Calculated properties

tetragonal Cd4SnS5 (No. 139), 2 GPa / AM05 / density of states within about 0.2 eV of the Fermi level: 0.117 states/eV per atom
trigonal ordered Mg0.5Cd0.5S0.5Se0.5 (No. 156), 3 GPa / DFT-r2SCAN / static dielectric constant: 7.4